DFT results

formula	space group	method	strongest infrared line [cm-1]	strongest infrared line's intensity [km/mol]	total infrared intensity [km/mol]	highest polar longitudinal frequency [cm-1]
Ca3AsN	Pnma	r2SCAN	350	1201	4860	502
AlCl3	C2/m	r2SCAN+rVV10 and r2SCAN	321	426	1192	496
Cu3TiO4	P2/m, No. 10	r2SCAN+U and HSE06	280	3308	7341	776
Na2NiVF7	Imma, No. 74	r2SCAN+U and HSE06	523	537	2637	636
BaZn(CO3)F2	P63/m, No. 176	r2SCAN	1457	2819	4171	1541
Ag2InAlTe4	I-4	r2SCAN+rVV10 and r2SCAN	304	531	1259	315
Ba2Si5N8	Pmn21, No. 31	r2SCAN	771	3030	18901	1169
Bi2MnInO6	P1, No. 1	r2SCAN+U and HSE06	306	1208	9473	662